Simulation summary

According to r2SCAN meta-GGA, Ti3Hf2N4 [P-3m1] has a R(450 nm) of 42 %, a R(550 nm) of 51 %, a R(633 nm) of 59 % and a R(650 nm) of 59 %.